DFT results

SevenNet-0 (machine-learned potential) gives Cd2Mg6S5Te3 (space group P3m1, trigonal) (biaxially strained by +0.5% in the (0001) plane) an average volume per atom of 28 Å3/atom.

PET-OMat-S (machine-learned potential) predicts that Co2GaGe (space group Fm-3m, cubic) has an average volume per atom of 12 Å3/atom.

BEEF-vdW gives SiSn (space group I-4) (+1.6% biaxial strain in the (001) plane) an average volume per atom of 28 Å3/atom.

HSE06 predicts that Al2N8Sc3Y3 (space group R3m, rhombohedral) (uniaxial strain ε = +0.75% along [1-100]) has an average volume per atom of 12 Å3/atom.